crystal	symmetry	system	theory	remark	result
Zr at the coincidence-site interface formed by Ru(0001) and 3C-SiC(111) with Si termination	-	one solute atom per 0.76 nm², matched at 4:3 surface cells, rotated by 30°, SiC strained by 1.4% and 1.4%	RPBE	the same calculation in r2SCAN missed its lab check; an idealized interface, with no sites tried inside the SiC; a lower, rearranged form on a fracture surface isn't counted	Rice-Wang change in the work of separation per solute atom (negative if embrittling) (solute on the Ru fracture surface) 0.32 eV
first TS in the Ga-N bond-breaking reaction of H2PO4⁻(aq) with the GaN model cluster Ga(OH)2(H2O)-NHGa(OH)2(H2O)	-	3 further explicit waters, etchant at 1 mol/L, a path on which the metal first binds the new group; at this point: Ga-O forms	B3LYP-D4/C-PCM	-	magnitude of the imaginary frequency 64 cm-1
the aqueous cleavage of the Ge-H bond of GeH(SiH3)2-H (a cluster model of SiGe) by HF with H3O⁺	-	3 further explicit waters, etchant at 1 mol/L, its parts already together, direct path with no adduct	r2SCAN-D4/SMD//B3LYP-D4	this method missed its lab check; the change with temperature is unreliable; ωB97M-V's barriers for Ge and SiGe are far above those from measured etch rates	log10 of the Eyring rate per bond in s⁻¹ (80 °C, 1 mol/L of preassociated etchant) -7.1
initially unpassivated gold (111) surface with fluorine adsorbed to an areal density of 1.1 atoms/nm²	-	removal of one surface atom as Au(g), 0.87 nm² cell	RPBE//r2SCAN+rVV10	not checked against measurements; an upper bound	removal energy (at the easiest site found, with any ligands taken from the surface) 2.71 eV
hydroxylated monoclinic ZrO2(-111), with 4.5 bridging OH per nm²	-	Cl atom (bonded to Al, and to Zr of the surface) of intact adsorbed AlCl3, coverage 0.75 per nm²	r2SCAN ΔSCF on r2SCAN+rVV10 geometries	its lab check passed, but had no case like this; a bond of the surface opens	core-level Cl 2p3/2 binding energy (from the vacuum level of the adsorbate-free surface, calibrated to one measured line) 203.52 eV
wurtzite aluminum nitride	P63mc	chromium interstitial, charge +3, 3 unpaired electrons	HSE06 hybrid DFT	-	on-site force constant of Cr (softest direction) 21.2 eV/Å²; on-site force constant of Cr (intermediate direction) 25.4 eV/Å²; on-site force constant of Cr (stiffest direction) 27.5 eV/Å²
rearranged bare-surface C54-TiSi2(001) with 11.5 N atoms per nm² adsorbed	-	1.57 nm² cell	r2SCAN+rVV10	a rebuilt layer, which a real surface needn't reach	mean Bader charge before the modification (surface Ti bonded to 1 N of the added atoms) 1.27 e; mean Bader charge after the modification (surface Ti bonded to 1 N of the added atoms) 1.35 e; mean length of the intact back bonds to Si, Ti before the modification (surface Ti bonded to 1 N of the added atoms) 2.685 Å; mean length of the intact back bonds to Si, Ti after the modification (surface Ti bonded to 1 N of the added atoms) 2.707 Å
amorphous GaZnO_x (Ga/Zn = 1/1)	-	Zn atom (bonded to 4 O; 2.22 Å from the defect) at interstitial H (charge -1; as a hydroxyl; nearest metals Zn at 2.2 Å, Zn at 2.5 Å, Ga at 2.7 Å, Ga at 2.8 Å and Ga at 3.0 Å)	r2SCAN meta-GGA	not checked against measurements; a learned potential made the glass; metals trap two of the electrons; without the cell's charged background, about 0.2 eV higher per unit of positive charge; with the core hole its sign may differ	initial-state Zn 1s binding-energy shift (relative to its element's mean in the defect-free film) 0.01 eV; initial-state Zn 1s binding-energy shift (relative to the same atom without the defect) -0.24 eV
Hf at the fcc Rh Σ5 (210)[001] symmetric tilt GB	-	one solute atom per 0.81 nm²	RPBE	only its sign in r2SCAN was checked against measurements	Rice-Wang change in the work of separation per solute atom (negative if embrittling) (solute at its most stable site on either fracture surface) 0.16 eV
V_SiH complex close to the SiO2-on-polar-4H-SiC interface	-	0.7 Å into the 4H-SiC from interface 1, the Si face, (0001), of 4H-SiC against SiO2	HISS	one site in one model; the defect moves or rebonds away from this site; includes a wider rearrangement of the stack; not checked against measurements	passivation reaction energy (negative if exothermic) exchanging atoms with H2 molecules (Fermi level at mid-gap of 4H-SiC) -0.66 eV
Si-N cleavage by aqueous HF/H3PO4 in a Si(CH3)(NH2)2-NHSiH3 cluster representing SiCN	-	3 further explicit waters, etchant at 1 mol/L, its parts already together, associative path	LC-ωPBE-D3(BJ)/SMD//B3LYP-D4	this method missed its lab check; probably overstates the barrier, as another protonated group would leave first; another of the molecules may react from a side branch more easily; ωB97M-V's Si-N barriers are far below those from measured etch rates	Gibbs energy barrier at 25 °C (largest rise from the reactants or any minimum reached first) 40.6 kJ/mol; log10 of the Eyring rate per bond in s⁻¹ (25 °C, 1 mol/L of preassociated etchant) 5.7
hydroxylated m-HfO2(-111) surface (OH coverage: 2.3 nm⁻² terminal, 2.3 nm⁻² bridging)	-	band of the skeletal bend at Mo bonded to five F and two O (mixed with the skeletal bend at Hf bonded to F and six O; the higher in wavenumber of 2 such; one mode per cell) at the reacting site after the step O-H* + MoF6 → O-MoF5* + HF, 1.3 nm² cell	r2SCAN+rVV10	such values missed their lab check in r2SCAN+rVV10; other bonds also changed, which the equation doesn't show; the product may have lower forms; less sure, as it couples to atoms that were held	harmonic wavenumber 370 cm-1; harmonic wavenumber with D in place of H 371 cm-1